First-principles data

rhombohedral InGaS2 (indium gallium sulfide) in R3m, -3% (0001) biaxial strain, out-of-plane dimension fixed | HSE06+D3(BJ) | calculated energy gap 2.4 eV
BaMg in Pm-3m | r²SCAN | elastic tensor component C44 18.11 GPa | Poisson's ratio (Voigt–Reuss–Hill average) 0.213 | polycrystalline longitudinal sound velocity 3.185 km s⁻¹ | aggregate shear-wave velocity VS 1.924 km s⁻¹ | Debye temperature from elastic constants 182.5 K